Computed values

| Compound | Case | Method | Remark | Result |
|---|---|---|---|---|
| Ta(NH<sub>2</sub>)I<sub>5</sub>* → Ta(NH<sub>2</sub>)I<sub>4</sub>* + I* on the N-terminated ε-TaN(10-11) surface | - | harmonic transition-state theory on RPBE//rev-vdW-DF2 | no saddle, as the path falls straight to the products | log10 of the rate constant of the forward reaction in s⁻¹ at 200 °C 12.3; log10 of the rate constant of the forward reaction in s⁻¹ at 300 °C 12.3; log10 of the rate constant of the forward reaction in s⁻¹ at 400 °C 12.3; base-10 logarithm of the per-site reverse rate constant in s⁻¹ at 300 °C and unit coverages -12.8 |
| formation of Cp_ads and H_ads from CpH_ads on the Al/Ru-terminated RuAl(110) slab | - | harmonic transition-state theory on RPBE//rev-vdW-DF2 | - | log10 of the rate constant of the forward reaction in s⁻¹ at 200 °C 7.8; log10 of the rate constant of the forward reaction in s⁻¹ at 300 °C 8.7; log10 of the rate constant of the forward reaction in s⁻¹ at 400 °C 9.4; base-10 logarithm of the per-site reverse rate constant in s⁻¹ at 300 °C and unit coverages 5.4; reactive sticking coefficient at 300 °C (log10) -2.4 |
| SiH<sub>3</sub>Cl* dissociating to SiH<sub>3</sub>* + Cl* on Ni/Si-terminated NiSi(111) at 1.9 acac/nm² | 1.54 nm² cell, acac: acetylacetonate | harmonic transition-state theory on r2SCAN+rVV10//rev-vdW-DF2 | the same calculation in rev-vdW-DF2 missed its lab check on clean surfaces' barriers; getting through the layer probably has a higher barrier | log10 of the rate constant of the forward reaction in s⁻¹ at 200 °C 10.9; log10 of the rate constant of the forward reaction in s⁻¹ at 300 °C 10.9; log10 of the rate constant of the forward reaction in s⁻¹ at 400 °C 11.0; base-10 logarithm of the per-site reverse rate constant in s⁻¹ at 300 °C and unit coverages 0.1; log10 of the reactive sticking coefficient at 300 °C, neglecting site blocking by the layer -0.7 |
| SiH<sub>3</sub>N(CH<sub>3</sub>)<sub>2</sub>(ads) → N(CH<sub>3</sub>)<sub>2</sub>(ads) + SiH<sub>3</sub>(ads) on TaSi<sub>2</sub>(10-12) (Si termination, Cl precoverage 7.9 nm⁻²) | surface cell area 1.53 nm² | harmonic transition-state theory on RPBE//rev-vdW-DF2 | the surface itself rearranges; the layer rearranges into a higher form than its reference, and a lower one may exist; an adsorbed state may be short-lived; it may split as it lands; the layer has a lower arrangement that the search missed; may include a further rebuilding of the surface; may be too fast, as any rise to the separated fragments isn't counted; the reactant is unbound in this method, so this means little | log10 of the rate constant of the forward reaction in s⁻¹ at 200 °C 6.9; log10 of the rate constant of the forward reaction in s⁻¹ at 300 °C 8.1; log10 of the rate constant of the forward reaction in s⁻¹ at 400 °C 8.9 |
| reaction CHCHCCHCCH* + O* → CHCHCCHCC* + OH* on the Ir(100) surface | - | harmonic transition-state theory on RPBE//rev-vdW-DF2 | - | log10 of the site-normalized forward rate constant in s⁻¹ at unit coverages, 200 °C 1.7; log10 of the site-normalized forward rate constant in s⁻¹ at unit coverages, 300 °C 3.7; log10 of the site-normalized forward rate constant in s⁻¹ at unit coverages, 400 °C 5.1; base-10 logarithm of the per-site reverse rate constant in s⁻¹ at 300 °C and unit coverages 4.9 |
| HCOOH* dissociation into HCO* and OH* on Mo(110) with 3.6 preadsorbed PF<sub>3</sub> per nm² | surface cell area 1.12 nm² | harmonic transition-state theory on r2SCAN+rVV10//rev-vdW-DF2 | the same calculation in rev-vdW-DF2 missed its lab check on clean surfaces' barriers | log10 of the rate constant of the forward reaction in s⁻¹ at 200 °C 10.2; log10 of the rate constant of the forward reaction in s⁻¹ at 300 °C 10.7; log10 of the rate constant of the forward reaction in s⁻¹ at 400 °C 11.2; base-10 logarithm of the per-site reverse rate constant in s⁻¹ at 300 °C and unit coverages -3.8 |
| reaction Ru(cymene)* + O* → Ru(cyclo[C(CH(CH2)(CH3))CHCHC(CH3)CHCH])* + OH* on Ru(10-15) | cymene: p-cymene | harmonic transition-state theory on RPBE//rev-vdW-DF2 | an adsorbate's ring lies on the surface, and has nearly left its metal | log10 of the site-normalized forward rate constant in s⁻¹ at unit coverages, 200 °C -2.5; log10 of the site-normalized forward rate constant in s⁻¹ at unit coverages, 300 °C 0.2; log10 of the site-normalized forward rate constant in s⁻¹ at unit coverages, 400 °C 2.1 |
| reaction Zr(CH3)2Cp2* + H* → Zr(CH3)2(Cp)* + CpH* on Si-terminated ZrSi2(021) (axes c < a < b) | - | harmonic transition-state theory on rev-vdW-DF2 | this method missed its lab check on barriers; the saddle is only one stage's, and another may be higher; a much lower path may exist; DFT didn't follow the whole path | log10 of the site-normalized forward rate constant in s⁻¹ at unit coverages, 200 °C -11.9; log10 of the site-normalized forward rate constant in s⁻¹ at unit coverages, 300 °C -7.5; log10 of the site-normalized forward rate constant in s⁻¹ at unit coverages, 400 °C -4.4; base-10 logarithm of the per-site reverse rate constant in s⁻¹ at 300 °C and unit coverages -9.2 |